Relaxed structures from a DFT study of the etch step (*Si)(*SiH)2Si• + SF6(g) → (*Si)(*SiH)2SiF + SF5(g) (the dangling bond taking F from SF6) on Si(110), with one H on each top Si atom

They can include metastable forms, forms that only their symmetry keeps from distorting, and reference structures, such as a clean host or a free molecule. Many lattices were held, and may come from another functional. Learned potentials proposed many of the starting structures, and made any amorphous part.

A slab (6 F, 23 H, 1 S and 60 Si atoms, net moment 1 μB), relaxed in r2SCAN+rVV10 with the first 24 atoms held:
90
Lattice="11.531 0 0 0 10.8715 0 0 0 27.5" pbc="T T F"
H 0 0.874 6
H 3.844 0.874 6
H 7.687 0.874 6
H 1.922 3.203 6
H 5.766 3.203 6
H 9.609 3.203 6
H 0 6.309 6
H 3.844 6.309 6
H 7.687 6.309 6
H 1.922 8.639 6
H 5.766 8.639 6
H 9.609 8.639 6
Si 0 0 7.214
Si 3.844 0 7.214
Si 7.687 0 7.214
Si 1.922 4.077 7.214
Si 5.766 4.077 7.214
Si 9.609 4.077 7.214
Si 0 5.436 7.214
Si 3.844 5.436 7.214
Si 7.687 5.436 7.214
Si 1.922 9.513 7.214
Si 5.766 9.513 7.214
Si 9.609 9.513 7.214
Si 0 1.364 9.123
Si 3.845 1.361 9.125
Si 7.686 1.361 9.125
Si 1.923 2.719 9.127
Si 5.765 2.719 9.121
Si 9.608 2.719 9.127
Si 0 6.795 9.126
Si 3.844 6.794 9.13
Si 7.687 6.794 9.13
Si 1.922 8.153 9.126
Si 5.766 8.153 9.127
Si 9.609 8.153 9.126
Si 0 0.007 11.039
Si 3.844 0.002 11.044
Si 7.687 0.002 11.044
Si 1.924 4.079 11.045
Si 5.766 4.074 11.041
Si 9.608 4.079 11.045
Si 0 5.436 11.043
Si 1.92 9.519 11.039
Si 5.766 9.512 11.046
Si 9.611 9.519 11.039
Si 3.847 5.436 11.051
Si 7.684 5.436 11.052
Si 0 1.364 12.959
Si 3.845 1.357 12.966
Si 7.687 1.357 12.966
Si 1.924 2.719 12.963
Si 5.766 2.713 12.965
Si 9.607 2.719 12.963
Si 0 6.803 12.956
Si 3.84 6.801 12.967
Si 7.691 6.801 12.967
Si 1.92 8.162 12.956
Si 5.766 8.154 12.968
Si 9.611 8.162 12.956
Si 5.766 4.121 14.819
Si 1.919 4.087 14.872
Si 9.612 4.087 14.873
Si 0 5.432 14.863
Si 3.841 5.427 14.883
Si 7.69 5.427 14.883
Si 1.92 9.525 14.868
Si 5.766 9.519 14.879
Si 9.611 9.525 14.868
Si 0 10.868 14.867
Si 3.844 10.862 14.877
Si 7.688 10.862 14.877
H 0 0.873 16.076
H 3.839 0.866 16.089
H 7.692 0.866 16.089
H 1.905 3.214 16.085
H 9.626 3.216 16.087
H 0 6.304 16.077
H 3.85 6.293 16.1
H 7.68 6.294 16.1
H 1.91 8.646 16.076
H 5.766 8.634 16.083
H 9.621 8.646 16.077
F 5.767 2.192 17.866
F 5.782 0.044 18.461
F 4.199 1.403 19.237
S 5.773 1.415 19.238
F 7.348 1.425 19.236
F 5.764 2.785 20.013
F 5.779 0.639 20.607

A slab (6 F, 23 H, 1 S and 60 Si atoms, net moment 1 μB), relaxed in r2SCAN+rVV10 with the first 24 atoms held:
90
Lattice="11.531 0 0 0 10.8715 0 0 0 27.5" pbc="T T F"
H 0 0.874 6
H 3.844 0.874 6
H 7.687 0.874 6
H 1.922 3.203 6
H 5.766 3.203 6
H 9.609 3.203 6
H 0 6.309 6
H 3.844 6.309 6
H 7.687 6.309 6
H 1.922 8.639 6
H 5.766 8.639 6
H 9.609 8.639 6
Si 0 0 7.214
Si 3.844 0 7.214
Si 7.687 0 7.214
Si 1.922 4.077 7.214
Si 5.766 4.077 7.214
Si 9.609 4.077 7.214
Si 0 5.436 7.214
Si 3.844 5.436 7.214
Si 7.687 5.436 7.214
Si 1.922 9.513 7.214
Si 5.766 9.513 7.214
Si 9.609 9.513 7.214
Si 0 1.36 9.126
Si 3.844 1.36 9.125
Si 7.687 1.36 9.125
Si 1.922 2.718 9.127
Si 5.765 2.718 9.121
Si 9.608 2.718 9.127
Si 0 6.794 9.125
Si 3.843 6.797 9.126
Si 7.688 6.797 9.126
Si 1.921 8.153 9.125
Si 5.765 8.154 9.128
Si 9.61 8.152 9.125
Si 0 0 11.042
Si 1.923 4.077 11.045
Si 5.765 4.083 11.033
Si 9.608 4.078 11.045
Si 0 5.434 11.042
Si 3.844 5.438 11.044
Si 7.687 5.438 11.044
Si 1.921 9.512 11.041
Si 5.765 9.512 11.049
Si 9.61 9.512 11.041
Si 3.843 10.87 11.041
Si 7.688 10.87 11.041
Si 5.765 2.708 12.94
Si 0 1.358 12.961
Si 3.84 1.353 12.96
Si 7.691 1.354 12.96
Si 1.922 2.716 12.961
Si 9.609 2.717 12.962
Si 0 6.792 12.959
Si 3.848 6.799 12.963
Si 7.682 6.799 12.963
Si 1.921 8.152 12.958
Si 5.765 8.166 12.981
Si 9.61 8.152 12.957
Si 5.766 4.099 14.829
Si 1.918 4.077 14.875
Si 9.613 4.077 14.877
Si 0 5.424 14.869
Si 3.834 5.427 14.876
Si 7.697 5.428 14.876
Si 1.922 9.519 14.867
Si 5.766 9.538 14.896
Si 9.608 9.518 14.866
Si 0 10.859 14.868
Si 3.837 10.869 14.877
Si 7.694 10.869 14.877
H 3.803 0.886 16.075
H 7.728 0.886 16.073
H 11.53 0.858 16.082
F 5.767 3.116 16.134
H 1.917 3.204 16.088
H 9.613 3.204 16.089
H 0.001 6.297 16.081
H 3.849 6.29 16.096
H 7.682 6.293 16.094
H 1.916 8.643 16.077
H 9.614 8.641 16.075
H 5.766 8.666 16.109
F 5.782 0.439 18.104
F 7.388 1.994 18.62
F 4.15 1.935 18.707
S 5.771 1.95 18.706
F 5.757 3.48 19.23
F 5.82 1.407 20.156

A slab (6 F, 23 H, 1 S and 60 Si atoms, net moment 1 μB), relaxed in r2SCAN+rVV10 with the first 24 atoms held:
90
Lattice="11.531 0 0 0 10.8715 0 0 0 27.5" pbc="T T F"
H 0 0.874 6
H 3.844 0.874 6
H 7.687 0.874 6
H 1.922 3.203 6
H 5.766 3.203 6
H 9.609 3.203 6
H 0 6.309 6
H 3.844 6.309 6
H 7.687 6.309 6
H 1.922 8.639 6
H 5.766 8.639 6
H 9.609 8.639 6
Si 0 0 7.214
Si 3.844 0 7.214
Si 7.687 0 7.214
Si 1.922 4.077 7.214
Si 5.766 4.077 7.214
Si 9.609 4.077 7.214
Si 0 5.436 7.214
Si 3.844 5.436 7.214
Si 7.687 5.436 7.214
Si 1.922 9.513 7.214
Si 5.766 9.513 7.214
Si 9.609 9.513 7.214
Si 0 1.363 9.124
Si 3.845 1.361 9.125
Si 7.688 1.36 9.125
Si 1.923 2.719 9.127
Si 5.766 2.717 9.121
Si 9.609 2.719 9.127
Si 0 6.796 9.125
Si 3.844 6.794 9.128
Si 7.687 6.795 9.128
Si 1.922 8.153 9.126
Si 5.766 8.153 9.127
Si 9.609 8.153 9.126
Si 0 0.004 11.041
Si 3.844 -0.001 11.041
Si 7.687 0 11.041
Si 1.922 4.08 11.044
Si 5.765 4.076 11.038
Si 9.609 4.08 11.044
Si 0 5.437 11.043
Si 3.845 5.436 11.048
Si 7.686 5.436 11.049
Si 1.92 9.516 11.039
Si 5.766 9.512 11.046
Si 9.611 9.516 11.04
Si 0 1.361 12.961
Si 3.841 1.356 12.959
Si 7.69 1.357 12.959
Si 1.922 2.718 12.961
Si 5.765 2.709 12.957
Si 9.609 2.719 12.96
Si 0 6.798 12.96
Si 3.841 6.802 12.963
Si 7.69 6.802 12.964
Si 1.919 8.159 12.957
Si 5.766 8.158 12.972
Si 9.613 8.159 12.959
Si 5.764 4.125 14.803
Si 1.919 4.084 14.871
Si 9.611 4.084 14.871
Si -0.001 5.428 14.868
Si 3.838 5.427 14.874
Si 7.691 5.426 14.875
Si 1.92 9.522 14.868
Si 5.766 9.53 14.88
Si 9.61 9.523 14.87
Si 0 10.865 14.87
Si 3.839 10.866 14.871
Si 7.69 10.867 14.871
H 0.001 0.867 16.083
H 3.822 0.879 16.074
H 7.703 0.879 16.076
H 1.92 3.213 16.087
H 9.611 3.212 16.085
H -0.001 6.3 16.082
H 3.854 6.295 16.09
H 7.675 6.294 16.091
H 1.919 8.645 16.079
H 9.612 8.648 16.082
H 5.768 8.657 16.093
F 5.701 2.175 17.674
F 5.718 0.016 18.233
S 5.73 1.376 19.031
F 7.304 1.379 18.999
F 4.155 1.37 19.061
F 5.742 2.733 19.829
F 5.758 0.579 20.388

A slab (6 F, 23 H, 1 S and 60 Si atoms, net moment 1 μB), relaxed in r2SCAN+rVV10 with the first 24 atoms held:
90
Lattice="11.531 0 0 0 10.8715 0 0 0 27.5" pbc="T T F"
H 0 0.874 6
H 3.844 0.874 6
H 7.687 0.874 6
H 1.922 3.203 6
H 5.766 3.203 6
H 9.609 3.203 6
H 0 6.309 6
H 3.844 6.309 6
H 7.687 6.309 6
H 1.922 8.639 6
H 5.766 8.639 6
H 9.609 8.639 6
Si 0 0 7.214
Si 3.844 0 7.214
Si 7.687 0 7.214
Si 1.922 4.077 7.214
Si 5.766 4.077 7.214
Si 9.609 4.077 7.214
Si 0 5.436 7.214
Si 3.844 5.436 7.214
Si 7.687 5.436 7.214
Si 1.922 9.513 7.214
Si 5.766 9.513 7.214
Si 9.609 9.513 7.214
Si 0 1.362 9.124
Si 3.845 1.36 9.124
Si 7.687 1.36 9.124
Si 1.923 2.719 9.127
Si 5.766 2.717 9.121
Si 9.609 2.718 9.126
Si 0 6.796 9.125
Si 3.844 6.795 9.128
Si 7.687 6.795 9.129
Si 1.922 8.153 9.125
Si 5.766 8.153 9.128
Si 9.609 8.152 9.126
Si 0.001 0.003 11.041
Si 3.845 -0.001 11.04
Si 7.687 -0.001 11.039
Si 1.922 4.08 11.044
Si 5.765 4.077 11.038
Si 9.609 4.08 11.042
Si 0 5.437 11.042
Si 3.845 5.436 11.049
Si 1.921 9.516 11.039
Si 5.766 9.51 11.049
Si 9.611 9.516 11.04
Si 7.686 5.436 11.05
Si 0 1.362 12.959
Si 3.841 1.36 12.955
Si 7.69 1.361 12.952
Si 1.922 2.72 12.961
Si 5.766 2.713 12.958
Si 9.61 2.72 12.957
Si 0 6.798 12.957
Si 3.842 6.799 12.966
Si 7.691 6.798 12.97
Si 1.919 8.157 12.956
Si 5.767 8.155 12.977
Si 9.612 8.158 12.958
Si 5.766 4.118 14.813
Si 7.692 0 14.862
Si 1.92 4.084 14.873
Si 9.616 4.081 14.869
Si 0.001 5.43 14.865
Si 3.842 5.424 14.88
Si 7.693 5.419 14.882
Si 1.919 9.522 14.864
Si 5.765 9.537 14.879
Si 9.61 9.525 14.867
Si 0 10.866 14.868
Si 3.836 10.868 14.864
H 0.003 0.866 16.081
H 3.814 0.878 16.069
H 7.707 0.887 16.062
H 1.916 3.214 16.088
H 9.631 3.204 16.078
H 3.855 6.292 16.095
H 7.681 6.285 16.1
H 11.529 6.301 16.08
H 1.922 8.65 16.078
H 5.767 8.679 16.103
H 9.607 8.654 16.082
F 5.594 1.957 17.756
F 7.562 2.984 17.939
F 7.264 0.976 18.854
S 6.529 2.365 18.955
F 5.796 3.755 19.053
F 5.498 1.746 19.969
F 7.465 2.773 20.152

A slab (6 F, 23 H, 1 S and 60 Si atoms, net moment 1 μB), relaxed in r2SCAN+rVV10 with the first 24 atoms held:
90
Lattice="11.531 0 0 0 10.8715 0 0 0 27.5" pbc="T T F"
H 0 0.874 6
H 3.844 0.874 6
H 7.687 0.874 6
H 1.922 3.203 6
H 5.766 3.203 6
H 9.609 3.203 6
H 0 6.309 6
H 3.844 6.309 6
H 7.687 6.309 6
H 1.922 8.639 6
H 5.766 8.639 6
H 9.609 8.639 6
Si 0 0 7.214
Si 3.844 0 7.214
Si 7.687 0 7.214
Si 1.922 4.077 7.214
Si 5.766 4.077 7.214
Si 9.609 4.077 7.214
Si 0 5.436 7.214
Si 3.844 5.436 7.214
Si 7.687 5.436 7.214
Si 1.922 9.513 7.214
Si 5.766 9.513 7.214
Si 9.609 9.513 7.214
Si 0 1.363 9.124
Si 3.845 1.36 9.125
Si 7.688 1.36 9.125
Si 1.923 2.719 9.127
Si 5.766 2.717 9.121
Si 9.609 2.719 9.127
Si 0 6.796 9.125
Si 3.844 6.794 9.128
Si 7.687 6.794 9.128
Si 1.922 8.153 9.126
Si 5.766 8.153 9.127
Si 9.609 8.152 9.126
Si 0 0.004 11.041
Si 3.844 -0.001 11.041
Si 7.687 -0.001 11.04
Si 1.922 4.079 11.044
Si 5.765 4.076 11.038
Si 9.609 4.08 11.044
Si 0 5.437 11.043
Si 3.845 5.436 11.048
Si 7.685 5.436 11.049
Si 1.92 9.517 11.04
Si 5.766 9.512 11.046
Si 9.611 9.516 11.039
Si 0 1.36 12.961
Si 3.841 1.357 12.96
Si 7.691 1.357 12.958
Si 1.922 2.718 12.961
Si 5.766 2.709 12.958
Si 9.609 2.719 12.96
Si 0.001 6.798 12.96
Si 3.842 6.802 12.963
Si 7.69 6.802 12.964
Si 1.919 8.159 12.958
Si 5.766 8.158 12.972
Si 9.613 8.159 12.958
Si 5.765 4.125 14.804
Si 1.92 4.084 14.871
Si 9.611 4.084 14.871
Si 0 5.428 14.868
Si 3.84 5.426 14.874
Si 7.691 5.426 14.875
Si 1.92 9.522 14.869
Si 5.766 9.531 14.88
Si 9.61 9.522 14.869
Si 0 10.864 14.87
Si 3.84 10.866 14.872
Si 7.691 10.867 14.87
H 0 0.867 16.083
H 3.825 0.879 16.077
H 7.705 0.881 16.073
H 1.921 3.214 16.087
H 9.611 3.212 16.085
H 0 6.3 16.082
H 3.854 6.295 16.089
H 7.676 6.294 16.091
H 1.919 8.645 16.08
H 9.611 8.647 16.081
H 5.768 8.658 16.093
F 5.742 2.211 17.681
F 5.788 0.05 18.232
S 5.806 1.407 19.035
F 7.379 1.424 18.969
F 4.232 1.39 19.097
F 5.823 2.762 19.836
F 5.869 0.606 20.388
